Calculated properties

Calculations on Ti(NMe2)4 adsorbed on Si0.5Ge0.5(100)-(2×1), with one Cl on each dimer atom (coverage 0.82 per nm², intact) with r²SCAN+rVV10 (remark: the gap nearly closes, so it's sensitive to the cell and method; one random arrangement of the alloy; at best metastable, as a reacted form is lower in r2SCAN+rVV10) yield a net Bader charge on the adsorbate of 0.06 e and a vacuum level shift on adsorption of -0.21 eV.
With RPBE//rev-vdW-DF2, we obtain for Mo–(cyclic CCHCHCHCHCH) fragment on the Mo(111) surface (remark: the same calculation in rev-vdW-DF2 missed its lab check) a formation energy (against Mo(s), CH4(g) and H2(g)) of 6.62 eV.
Calculations on the gas-phase dissociation ZrF2(NH2)⁺ → ZrF2 + NH2⁺ with ωB97M-V//ωB97X-D3(BJ) (remark: not checked against measurements; a ground state's spin is unsure) yield a dissociation energy at 0 K of 8.69 eV.
Calculations on gaseous AlCl(NH3) (name: amminechloroaluminium) with B2GP-PLYP-D3(BJ)//ωB97X-D3(BJ) (remark: not checked against measurements) yield a vertical ionization energy of 7.62 eV and an adiabatic ionization energy of 7.15 eV.
Calculations on gaseous TiCl3(OCH2CF3) (name: trichloro(2,2,2-trifluoroethoxo)titanium) with B2GP-PLYP-D3(BJ)//ωB97X-D3(BJ) (remark: not checked against measurements) yield a vertical ionization energy of 11.35 eV, an adiabatic ionization energy (the cation is rearranged) of 10.70 eV, a vertical electron affinity of 1.61 eV, an adiabatic electron affinity of 2.42 eV and an anion vertical detachment energy of 2.99 eV.
Calculations on a Ga atom (bonded to 4 O; 3.23 Å from the defect) at interstitial H (charge -1; as H on metal; nearest metals Zn at 1.7 Å, Ga at 1.7 Å, Zn at 2.7 Å, Ga at 3.2 Å and Ga at 3.2 Å) in amorphous InGaZnO$_{4}$ (a-InGaZnO$_{4}$) with HSE06 on r²SCAN geometries (remark: such values missed their lab check; a learned potential made the glass; usually not the lowest form at this charge; the sign means little, as η is near 1) yield a quadrupole coupling C_Q of ⁷¹Ga of 11.5 MHz.
With DD-r²SCAN, we obtain for the vacancy-H pair (Vac$_{\mathrm{Ge}}$–H$_{\mathrm{i}}$) in Ge-I (net spin 0 μB at charge -1 and 1 μB at charge -2) (remark: the spin is unsure; depends on the cell's size; such values missed their lab check) a vertical emission energy if radiative (electron capture at charge -1) of 0.31 eV, a vertical photoionization energy (electron release from charge -2) of 0.37 eV, a vertical emission energy if radiative (hole capture at charge -2) of 0.34 eV and a vertical photoionization energy (hole release from charge -1) of 0.39 eV.
With one-shot HSE06 on r²SCAN+rVV10 orbitals and geometries, we obtain for an unsupported (211) nanosheet comprising 5 cationic layers of antipolar Pbca-Hf$_{0.5}$Zr$_{0.5}$O$_{2}$ (indexed on a 10.0 × 5.2 × 5.1 Å cell, Hf and Zr in alternate planes, with 4 H2O taken up on each face per 90 Å² cell) (remark: this method missed its lab check; sensitive to the arrangement of H; the k-mesh can miss a band edge) an ionisation energy (from the bulk band edge, face with the higher vacuum level) of 7.55 eV and an ionisation energy (from the bulk band edge, face with the lower vacuum level) of 7.19 eV.